Computed values

| crystal | symmetry | system | functional | remark | result | lab value |
|---|---|---|---|---|---|---|
| wurtzite ZnO | P63mc | In on Zn's site next to Sn on Zn's site, charge +1 | DFT (r2SCAN) | such values missed their lab check | initial-state O 1s binding-energy shift from the perfect crystal (one atom 3.7 Å from the defect's centre) 0.47 eV | - |
| hydroxylated α-cristobalite SiO2(101) (single silanols, 4.9 OH/nm²) | - | surface O atom (bonded to H and Si, and to Hf of the adsorbate; level with the adsorbate-free surface's top heavy atom) beside the adsorbed product of the step O-Hf(NEt2)3* → O-HfH(NEt2)2* + EtN=CHMe (earlier: Hf(NEt2)4 binds at O-H and loses NEt2 as HNEt2), 0.61 nm⁻² coverage | r²SCAN ΔSCF on r²SCAN+rVV10 geometries | its lab check passed, but had no case like this; the product may have lower forms | core-level O 1s binding energy (from the vacuum level of the adsorbate-free surface, calibrated to one measured line) 538.85 eV; core-level O 1s binding-energy shift (relative to the substrate's own line) 0.88 eV; initial-state part of the O 1s shift (relative to the substrate's own line) 0.82 eV; final-state (screening) part of the O 1s shift (relative to the substrate's own line) 0.06 eV | - |
| beta-Si3N4 (0001) surface, 6.0 NH2/nm² + 6.0 NH/nm² | - | reaction N-H* + SiMe3(NHSiMe3) → N-SiMe3* + SiMe3(NH2) (first ligand exchange), in-plane supercell area 1.50 nm² | RPBE//r²SCAN+rVV10 | not checked against measurements | adsorption energy before reaction (negative if bound) 0.41 eV; reaction energy (from the separated reactants to the separated products) 0.28 eV; reaction energy (from the separated reactants to the adsorbed products, before desorption) 0.55 eV; desorption energy of the gaseous product -0.27 eV | - |
| Al | Fm-3m | interstitial B paired with interstitial O, periodic simulation cell of 108 sites | DFT (r2SCAN) | - | B-O distance (in the most stable configuration found) 3.22 Å | - |
| gaseous InH3(PMe3) | - | name: trihydrido(trimethylphosphine)indium | ωB97X-D3(BJ) | - | In-H distance (center to ligand) 1.739 Å; In-P distance 2.613 Å; H-In-H angle 118 degrees; H-In-P angle 99 degrees | - |
| atomic Cl adsorbed on Co(0001), with a full layer of H in fcc hollows | - | coverage 1.19 per nm² | rev-vdW-DF2 | not checked against measurements | adsorption energy (negative if bound) -2.42 eV; adsorption energy (against half a free Cl2 molecule) -1.01 eV | - |
| amorphous In-Ga-Zn oxide (In:Ga:Zn = 1:3:6) | - | Zn atom (bonded to 4 O; 3.55 Å from the defect) at an O vacancy holding one H (charge +1; as H on metal; the missing O was bonded to 1 In, 1 Ga and 1 Zn; nearest metals Ga at 2.0 Å, Zn at 2.3 Å, In at 2.7 Å, Zn at 3.3 Å and Zn at 3.5 Å) | DFT (r2SCAN) | not checked against measurements; a learned potential made the glass; includes a lasting rearrangement of the glass; without the cell's charged background, about 0.2 eV higher per unit of positive charge; with the core hole its sign may differ | initial-state Zn 1s binding-energy shift (relative to its element's mean in the defect-free film) -0.75 eV; initial-state Zn 1s binding-energy shift (relative to the same atom without the defect) -0.01 eV | - |
| wurtzite GaN:Ca (6.25% of cation sites) with compensating N vacancies (2.08% of N sites) | - | fully relaxed, one Ga45Ca3N47 SQS, uniform switching through the layered hexagonal (P6_3/mmc) structure | r²SCAN+rVV10 | - | volume per cation site (at the transition state) 22.60 Å³; c/a ratio (at the transition state) 1.379; calculated band gap (at the transition state) 0.9 eV | - |
| NiSi | Pnma | (1 1 1) facet, outer planes as cut: Ni/Si/Ni/Si at depths of 0.0/0.7/1.0/1.1 Å, axes: 5.2 × 3.4 × 5.6 Å | RPBE//rev-vdW-DF2 | not checked against measurements | work function 4.6 eV | NiSi (Pnma): work function 4.7 eV |
| N solute occupying an interstitial site at a Σ75 (3 -4 0)/(2 -11 10) asymmetric boundary in bcc Mo, θ = 52.2° | - | ML-potential energy ranking 18 of 147 (1 = lowest energy), solute loading 0.67 atoms per nm² | RPBE | not checked against measurements | segregation energy from its most stable site in bulk Mo (negative if bound) -1.42 eV | - |
| bare (111)-oriented copper surface | - | Ge atom (in C3H9GeO3; bonded to 3 O, and to Cu of the surface) of reacted Ge(OMe)4 (split into C3H9GeO3 (on Cu) and CH3O (on Cu)), 1.14 nm⁻² coverage | r²SCAN ΔSCF on r²SCAN+rVV10 geometries | not checked against measurements; a 3p hole stands in for the 3d one; other products may be lower | core-level Ge 3d5/2 binding-energy shift (relative to Ge bonded to 4 O in gaseous Ge(OMe)4, after adding the adsorbate-free surface's work function) -2.32 eV; initial-state part of the Ge 3d5/2 shift (relative to Ge bonded to 4 O in gaseous Ge(OMe)4, after adding the adsorbate-free surface's work function) 0.33 eV; final-state (screening) part of the Ge 3d5/2 shift (relative to Ge bonded to 4 O in gaseous Ge(OMe)4, after adding the adsorbate-free surface's work function) -2.65 eV | - |
| bare W(110) versus amorphous Si3N4 with 4.3 F and 4.3 NH per nm² | - | initial uptake of tetrakis(dimethylamido)hafnium after the inhibitor (dimethylamino)trimethylsilane (100 Pa; a full layer wherever it stays), precursor at 10 Pa | transition-state theory on rev-vdW-DF2//r²SCAN+rVV10 (no better than guessing on published processes) | this method missed its lab check on sticking probabilities; first steps on ideal surfaces, not a film's selectivity; one patch of a glass that a learned potential made; the limits are for a further step that takes 1 s or no time; the slab has a lower form; this approach missed its lab check on selectivity; uptake on W(110) may be too high | lower limit of log10 of the uptake rate on W(110) over that on fluorinated Si3N4 (150 °C) -13.0; lower limit of log10 of the uptake rate on W(110) over that on fluorinated Si3N4 (250 °C) -10.8; lower limit of log10 of the uptake rate on W(110) over that on fluorinated Si3N4 (350 °C) -9.3; upper limit of log10 of the uptake rate on W(110) over that on fluorinated Si3N4 (150 °C) -11.4; upper limit of log10 of the uptake rate on W(110) over that on fluorinated Si3N4 (250 °C) -9.4; upper limit of log10 of the uptake rate on W(110) over that on fluorinated Si3N4 (350 °C) -8.0 | - |
| amorphous In-Zn oxide (In:Zn = 1:2) | - | Zn atom (neighbours O at 2.02, 2.04, 2.07, 2.11 and 2.13 Å; nearest metal Zn at 2.81 Å; 3.73 Å from the defect) at interstitial H (charge 0; as H on metal; nearest metals Zn at 1.7 Å, In at 2.1 Å, In at 2.5 Å, Zn at 2.9 Å and Zn at 3.0 Å) | HSE06 on r²SCAN geometries | a learned potential made the glass; the structure isn't a minimum in HSE06; this form is never the stable one in HSE06 | net s spin on the atom (in its PAW sphere) -0.002 electrons; net p spin on the atom (in its PAW sphere) 0.000 electrons; net d spin on the atom (in its PAW sphere) 0.004 electrons | - |
| gas-phase dissociative electron attachment e⁻ + Se(NMe2)(OH) → Se(NMe2) + OH⁻ | - | - | CCSD(T)//ωB97X-D3(BJ) | not checked against measurements | thermochemical threshold energy at 0 K 0.86 eV | - |
| NH3-mediated Ti–O bond hydrolysis in Ti(OH)3–OTi(OH)3 (TiO2 cluster model) in water | - | microsolvated by 3 additional H2O, c(etchant) = 1 mol/L, bond hydrolysis | PBE0-D3(BJ)/SMD//B3LYP-D4 | this method missed its lab check; the change with temperature is unreliable; the metal has fewer neighbors than in many solids, so may react far more easily than its film; the metal may hold too few waters; ωB97M-V's barriers on metals are below measured ones; forms with a further bridge, which can be much lower, were left out | log10 of the Eyring rate per bond in s⁻¹ (80 °C, 1 mol/L of etchant) 6.1 | - |
| gaseous TeF4 | - | name: tellurium tetrafluoride | CCSD(T)//ωB97X-D3(BJ) | not checked against measurements | vertical ionization energy 12.82 eV; adiabatic ionization energy 12.22 eV; vertical electron affinity 0.79 eV; anion vertical detachment energy 4.17 eV | - |
| CHCHCHCCH* on Si-terminated NiSi2(111) | - | - | rev-vdW-DF2 | - | shortest bond from adsorbate C to surface Si 1.87 Å; shortest bond from adsorbate C to surface Ni 2.13 Å; C-H bond length within the adsorbate 1.10 Å; longest C-C bond length within the adsorbate 1.45 Å | - |
| B-decorated Σ11 (113)[1-10] STGB of FCC Ir | - | interstitial site, solute coverage 1.17 atoms/nm² | PBEsol + Landauer transport | the same calculation in r2SCAN missed its lab check on pure metals' clean boundaries; may not be converged | specific resistance added to the clean boundary's 0.002 fΩ m²; specific resistance 0.281 fΩ m²; mean electron reflection probability 36.6 %; Landauer conductance per area 1.303 ×10¹⁵ S/m² | - |
| bare TiN(100) | - | reaction ZrCl4 → ZrCl3* + Cl* (dissociative adsorption), 1.16 nm² cell | r²SCAN+rVV10 | - | Bader charge of the reacting Ti atom at the transition state 1.76 e; Bader charge of the reacting Zr atom at the transition state 1.97 e; Bader charge of the reacting Cl atom at the transition state -0.73 e | - |
| OH⁻ formation from B(OH)3 by gas-phase DEA with loss of neutral B(OH)2 | - | - | ωB97M-V//ωB97X-D3(BJ) | not checked against measurements | thermochemical threshold energy at 0 K 4.62 eV | - |
| Pt (111), bare | - | reaction SiMe3(NMe2) → SiMe3* + NMe2* (SiMe3(NMe2) = (dimethylamino)trimethylsilane), in-plane cell area 1.07 nm² | rev-vdW-DF2//r²SCAN+rVV10 | r2SCAN+rVV10 missed its lab check on barriers; its electronic state is in doubt | activation barrier (from the adsorbed state) 0.97 eV; transition-state energy (relative to the separated reactants) -0.23 eV | - |
| gaseous GaMe(OH2) | - | name: aqua(methyl)gallium | ωB97X-D3(BJ) | - | Hirshfeld charge on the Ga atom 0.13 e; Hirshfeld charge on the methyl ligand -0.27 e; Hirshfeld charge on the aqua ligand 0.15 e | - |
| silicon (100)-(2×1) with a single hydrogen on each dimer atom | - | etch step (*Si)2(*SiH)SiH + H2O(g) → (*Si)2SiH(OH) + *SiH2 (H2O breaking the Si-Si dimer bond), 1.18 nm² slab cell | transition-state theory on RPBE//r²SCAN+rVV10 | r2SCAN+rVV10 missed its lab check on barriers | log10 of the rate of crossing the barrier in s⁻¹ (from the gas at 1 Torr, per free site, 25 °C) -22.6; log10 of the rate of crossing the barrier in s⁻¹ (from the gas at 1 Torr, per free site, 250 °C) -11.7; log10 of the rate of crossing the barrier in s⁻¹ (from the gas at 1 Torr, per free site, 600 °C) -5.8 | - |
| gas-phase reaction Al(N(CH3)2)3 → Al(N(CH3)2) + CH3N(CH3)N(CH3)CH3 | - | - | r²SCAN+rVV10//PBE0-D3(BJ) | not checked against measurements | reaction enthalpy at 298 K 368.8 kJ/mol | - |
| 4H-SiC (P63mc) doped with antimony to 1.3×10²¹ cm⁻³ (2.78% of the carbon sites) | - | uncharged dopants in a regular array, each on a hexagonal site next to 4 silicon atoms, r2SCAN lattice as before doping, 3m symmetry at the dopant, SOC ignored | TASK on r²SCAN geometries | not checked against measurements; another form is close in energy, and other methods may prefer it | Fermi level above the conduction band edge (undoped host with as many electrons in rigid bands) 0.431 eV; density of states at the Fermi level (undoped host with as many electrons in rigid bands) 7.2e+21 per eV per cm³ | - |
| Zr-O bond scission by aqueous OH⁻ in Zr(OH)3-OSi(OH)3 (a model cluster for Zr silicate) | - | microsolvated by 3 additional H2O, c(etchant) = 1 mol/L, bond hydrolysis | ωB97M-V/C-PCM//B3LYP-D4 | this method missed its lab check; includes the metal's uptake of water; the metal may hold too few waters; forms with a further bridge, which can be much lower, were left out | Gibbs energy of the reactant complex relative to the separated reactants (25 °C) -110.0 kJ/mol; Gibbs energy of the transition state relative to the separated reactants (Zr-O breaks, 25 °C) -55.1 kJ/mol; Gibbs energy of the product complex relative to the separated reactants (25 °C) -84.6 kJ/mol | - |
| gas-phase dissociative electron attachment e⁻ + Mg(OH)(OtBu) → Mg(OH)⁻ + OtBu | - | - | B2GP-PLYP-D3(BJ)//ωB97X-D3(BJ) | not checked against measurements | thermochemical threshold energy at 0 K 3.12 eV | - |
| the gas-phase dissociation InMe(NMe3) → InMe + NMe3 | - | - | PBE0-D3(BJ)//ωB97X-D3(BJ) | not checked against measurements | bond dissociation energy at 0 K 0.47 eV | - |
| isolated neutral He–Mg atom pair | - | lowest electronic state found, relative to the separated-atom limit | scalar-relativistic PBE0 | not checked against measurements | interaction energy (0.25 Å apart) 395.2 eV; interaction energy (0.3 Å apart) 272.8 eV; interaction energy (0.35 Å apart) 199.8 eV; interaction energy (0.4 Å apart) 153.6 eV; interaction energy (0.45 Å apart) 122.1 eV; interaction energy (0.5 Å apart) 98.21 eV | - |
| the aqueous cleavage of the Ge-H bond of GeH(GeH3)2-H (a cluster model of germanium) by HF | - | 2 further explicit waters, etchant at 1 mol/L, direct path with no adduct | ωB97M-V/C-PCM//B3LYP-D4 | this method missed its lab check; ωB97M-V's barriers for Ge and SiGe are far above those from measured etch rates | Gibbs energy barrier at 25 °C (largest rise from the reactants or any minimum reached first) 174.6 kJ/mol; log10 of the Eyring rate per bond in s⁻¹ (25 °C, 1 mol/L of etchant) -17.8 | - |
| Ru | P63/mmc | interstitial Br, under 1 bar of Br2, if no compound forms | RPBE on rescaled r²SCAN geometries | not checked against measurements; the small cell strains the interstitial, raising its energy | log10 of the solubility in Br atoms per host atom (100 °C) -131.5; log10 of the solubility in Br atoms per host atom (400 °C) -75.2; log10 of the solubility in Br atoms per host atom (800 °C) -49.1 | - |
| H_i defect in amorphous In-Ga-Zn oxide, cation ratio In:Ga:Zn = 2:1:1 | - | - | DFT (r2SCAN) | a learned potential made the glass; not checked against measurements; the RPA puts such levels lower in energy | standard deviation over sites of the transition level (+1/-1, counting only the hydride at -1) 0.16 eV | - |